First-principles data

DFT-r2SCAN gives a Cl(O) center (next to 1 Ni and 3 Sc) in rhombohedral Ca1 Ni1 O8 Sc4 (R3m) (substituted fraction x = 1/16) a total spin moment per cell of 3 Bohr magnetons and a largest single-site spin moment (m_max) of 1.665 Bohr magnetons.

MGGAC gives N substituting for O (site 1 of 2) in KNaWO2F4 (P4/nmm) (12.5% N) a total spin moment per cell of 0.999 Bohr magnetons and a largest single-site spin moment (m_max) of 0.513 Bohr magnetons.

DFT-PBEsol predicts that a neutral O(i) center in trigonal F6 Na1 Rh1 Sr1 (P312) (27-atom host supercell) has a total spin moment per cell of 2 Bohr magnetons and a largest single-site spin moment (m_max) of 0.652 Bohr magnetons.

DFT-r2SCAN predicts that a neutral V(La) center (site 3 of 4) in monoclinic Bi1 La2 O5 (C2) (32-atom host supercell) has a total spin moment per cell of 1 Bohr magnetons and a largest single-site spin moment (m_max) of 0.515 Bohr magnetons.

DFT-PBEsol gives a neutral Be vacancy in BeZnS2 (I-42d) (32-atom cell) (remark: doubtful) a total spin moment per cell of 0.272 Bohr magnetons and a largest single-site spin moment (m_max) of 0.025 Bohr magnetons.

TM predicts that a Sn(As) center (site 2 of 2) in rhombohedral As4 In7 P3 (R3) (substituted fraction x = 1/8) (remark: doubtful) has a total spin moment per cell of 0.241 Bohr magnetons and a largest single-site spin moment (m_max) of 0.043 Bohr magnetons.

DFT-r2SCAN predicts that Sb substituting for Te (site 2 of 2) in Cd3SeTe2 (P63mc) (1 in 12) (remark: doubtful: the moment doesn't fit the electron count, so bands are partly filled on this k-mesh) has a total spin moment per cell of 0.539 Bohr magnetons and a largest single-site spin moment (m_max) of 0.137 Bohr magnetons.

r²SCAN+rVV10 gives a substitutional vanadium impurity at the Ti site in monoclinic Hf1 O6 Sr2 Ti1 (C2/m) (substituted fraction x = 1/4) a total spin moment per cell of 1 Bohr magnetons and a largest single-site spin moment (m_max) of 0.822 Bohr magnetons.

r²SCAN+D3(BJ) predicts that a neutral Cs-on-Sr antisite in CsSrF3 (P4/mbm) (40-atom cell) has a total spin moment per cell of 1 Bohr magnetons and a largest single-site spin moment (m_max) of 0.170 Bohr magnetons.

r²SCAN+rVV10 predicts that a neutral V(Cl) center (next to 1 Mg and 2 Mn) in a sheet of Cl6 Mg2 Mn1 (27-atom host supercell) has a total spin moment per cell of 14 Bohr magnetons and a largest single-site spin moment (m_max) of 4.563 Bohr magnetons.

DFT-PBEsol gives a neutral Cs(i) center in cubic Cs2 F6 K1 Mo1 (Fm-3m) (30-atom host supercell) a total spin moment per cell of 8 Bohr magnetons and a largest single-site spin moment (m_max) of 1.860 Bohr magnetons.

WC gives a neutral P(Ga) center (site 1 of 2) in orthorhombic Al1 Ga2 In1 P4 (Amm2) (32-atom host supercell) (remark: doubtful) a total spin moment per cell of 0.221 Bohr magnetons and a largest single-site spin moment (m_max) of 0.036 Bohr magnetons.

DFT-PBEsol predicts that a Ge(As) center in monoclinic As2 O8 Sr1 Zr1 (C2/m) (substituted fraction x = 1/6) has a total spin moment per cell of 1 Bohr magnetons and a largest single-site spin moment (m_max) of 0.486 Bohr magnetons.

r²SCAN+D3(BJ) gives a Br(O) center (next to 1 W) in wolframite-type MgWO4 (P2/c) (substituted fraction x = 1/16) a total spin moment per cell of 1 Bohr magnetons.

DFT-r2SCAN gives Co substituting for Ru in RuIr3 (I4/mmm) (1 in 8) (remark: doubtful) a total spin moment per cell of 2.524 Bohr magnetons.

TASK predicts that a neutral Li(i) center in trigonal Cl6 Hg1 In1 Tl1 (P312) (27-atom host supercell) (remark: doubtful) has a total spin moment per cell of 1.002 Bohr magnetons and a largest single-site spin moment (m_max) of 0.168 Bohr magnetons.